Computed values

* Cl-treated α-Al2O3(0001) with 5.1 terminal Cl and 5.1 μ-OH per nm², reaction O-H* + SiH3(NiPr2) → O-SiH3* + HNiPr2 (first ligand exchange), lateral cell area of 1.37 nm²: rev-vdW-DF2//r²SCAN+rVV10 (remark: not checked against measurements) adsorption energy prior to reaction, negative for binding -0.29 eV, net reaction energy including product desorption, from separated reactants to separated products 0.42 eV, reaction energy ΔE, separated reactants → separated products, at the most favorable site found 0.25 eV
* the gas-phase ligand exchange Ti(N(CH3)2)2Cl2 + SiH2Cl2 → Ti(N(CH3)2)Cl3 + SiH2ClN(CH3)2: transition-state theory with Eckart tunneling on PBE0-D3(BJ)//ωB97X-D3(BJ) (remark: not checked against measurements; a lower saddle may exist) log₁₀ of the second-order rate constant (cm³ molecule⁻¹ s⁻¹) in the infinite-pressure limit at 100 °C -19.6, log₁₀ of the second-order rate constant (cm³ molecule⁻¹ s⁻¹) in the infinite-pressure limit at 200 °C -19.0, log₁₀ of the second-order rate constant (cm³ molecule⁻¹ s⁻¹) in the infinite-pressure limit at 300 °C -18.6, log₁₀ of the second-order rate constant (cm³ molecule⁻¹ s⁻¹) in the infinite-pressure limit at 400 °C -18.3
* zinc-blende Si0.5Ge0.5, vacancy–tin defect pair (Vac_Si–Sn_Ge), an ordered alloy, charge -1, spin 1/2, about Cs symmetry, nucleus: Si with 4 Ge at 2.40 to 2.46 Å, 4.54 Å from the atom with the most spin: r²SCAN on HSE06 geometries (remark: sensitive to the k-mesh; the isotropic part lacks core polarization) ²⁹Si Fermi contact term 5.44 MHz, anisotropic part b of the silicon-29 hyperfine interaction (where A∥ = a + 2b) 1.00 MHz
* amorphous gallium-zinc oxide (1:5 Ga:Zn), O atom (bonded to 4 Zn at 1.94 to 1.99 Å), defect-free, melt-quenched sample 7: DFT (r2SCAN) (remark: such values missed their lab check; a learned potential made the glass) ¹⁷O quadrupolar coupling constant C_Q 2.11 MHz, quadrupolar asymmetry 0.65
* Ti2AlN (P6_3/mmc), iridium diffusing by the vacancy mechanism, occupying the Al lattice site, associated with a missing Al atom: PBEsol on r²SCAN geometries (remark: not checked against measurements) E_b(solute–vacancy), with E_b > 0 for attraction 0.02 eV
* first transition state in the aqueous oxidation of the Si-Ge bond of Si(OH)2-Ge on an edge of a ten-atom cage cut from silicon and capped with H, as on a (100) face, with Si elsewhere (a cluster model of SiGe) by H2O2, 3 further explicit waters, etchant at 1 mol/L, multistep oxidation; at this point: Si-O forms and H transfer: B3LYP-D4/C-PCM Si–Ge distance to the leaving group 2.488 Å, abs(ν_imag) 571 cm^-1, forming Si–O bond distance 2.006 Å, angle between the forming bond and the leaving-group bond 177 °
* monoclinic HfO2 (P2_1/c), zirconium–yttrium defect pair (Zr_Hf–Y_Hf), charge 0, spin 1/2, about C1 symmetry, nucleus: Y with 7 O at 2.16 to 2.37 Å, part of the defect, 2.37 Å from the atom with the most spin: r²SCAN on HSE06 geometries (remark: the isotropic part lacks core polarization) ⁸⁹Y Fermi contact coupling a_iso 2.86 MHz, anisotropic ⁸⁹Y hyperfine parameter b (A∥ = a + 2b) -0.07 MHz
* In at the P site near the interface of pseudomorphic In0.5Ga0.5As on an InP(001) substrate, 5.2 Å deep in InP, measured from interface 1, 4-fold coordinated by In: TASK (remark: one site in one model; the same calculation in HSE06 missed its lab check) U_eff (q = 0) 0.35 eV, U_eff (q = -1) 0.43 eV
* HCOOH(ads) → CHOH(ads) + O(ads) on acetylacetonate-covered Ir(111) (3.1 ligands/nm²), 1.61 nm² cell, acac: acetylacetonate: harmonic transition-state theory on r²SCAN+rVV10//rev-vdW-DF2 (remark: the same calculation in rev-vdW-DF2 missed its lab check on clean surfaces' barriers; the layer rearranges into a lower form than its reference; the layer has a lower arrangement that the search missed; counts from the reactant's rearranged layer; the top may be too high, as its layer is in a higher form than the reactant's; the search may have missed a lower arrangement of the layer) log10(k_1/s⁻¹), forward step, T = 200 °C -5.6, log10(k_1/s⁻¹), forward step, T = 300 °C -2.8, log10(k_1/s⁻¹), forward step, T = 400 °C -0.8, log10 of the site-normalized backward rate constant in s⁻¹ at unit coverages, 300 °C 7.5
* wurtzite AlN (P63mc), Y on Al's site next to a vacancy of N, charge +1, atom: N with 3 Al at 1.87 Å and 1 Y at 2.19 Å, 2.2 Å from the defect: HSE06 ΔSCF on r²SCAN geometries (remark: such values missed their lab check) ΔBE(N 1s) vs. defect-free bulk 0.04 eV
* a-InGaZnO (In:Ga:Zn = 1:2:1), O atom (bonded to 1 In and 2 Ga; 3.81 Å from the defect) at an O vacancy (charge +2; the missing O was bonded to 2 Ga and 1 Zn; nearest metals Zn at 2.1 Å, Ga at 2.3 Å, Ga at 2.9 Å, Ga at 3.0 Å and Zn at 3.7 Å): LAK on r²SCAN geometries (remark: such values missed their lab check; a learned potential made the glass) ¹⁷O quadrupolar coupling constant C_Q 5.40 MHz
* a regular Hf-O bond near the interface of amorphous HfO2 on amorphous SiO2 (model 2), 0.9 Å into the amorphous HfO2 from interface 1, total charge 0, reaction: Hf-O + H2O → Hf-OH + H-O: r²SCAN+rVV10 (remark: one path at one site in one model; the bonds that change differ from those named; not checked against measurements) reaction energy -0.20 eV